Calculated properties

compound; space group; case; method; remark; result
MnAu6Ag2 (001) surface; C2/m, #12; 16.4 Å thick; HSE06; -; "D(E) averaged from about 0.2 eV below to about 0.2 eV above EF 0.262 states/eV per atom; spin polarization near EF -7.58 %; highest spin moment of any atom 4.596 Bohr magnetons"
Rh4Co; C2/m, #12; -; r2SCAN-L; doubtful: it includes the strain energy of another functional's geometry; ΔEf 0.1 eV atom⁻¹
Ca3LaPt8; Cm, #8; Y atom occupying a Ca lattice site (next to 4 Ca and 12 Pt), 1 out of 9; PBEsol; -; substitutional energy -0.6 eV
Al2Cu; -; (010)-cut slab, film thickness ~8 Å, {110}-oriented with respect to the parent cubic axes; MS-B86bl; doubtful; D(E) averaged from about 0.2 eV below to about 0.2 eV above EF 0.283 states/eV per atom
Fe7CoB4; Amm2; Cu substituting for Fe (site 2 of 5), 1 in 21; HSE06; -; substitutional energy 0.9 eV
MgIr8; -; (110)-cut slab, approx. thickness: 12 Å, orientation: {100} (parent cubic basis), substitution: Pt for outermost Ir; SG4; -; workfunction 5.3 eV
Hf3Cu2Zn3; P-62m; Cd substituting for Cu, 1 in 6; PBEsol; -; D(E) averaged from about 0.4 eV below to about 0.4 eV above EF 0.717 states/eV per atom
MnCo3Se4; P-43m, #215; neutral Se-on-Co antisite, calculated in a cell of 32 atoms; HSE06; doubtful; "net spin magnetization integrated over the cell 7 Bohr magnetons; highest spin moment of any atom 4.192 Bohr magnetons"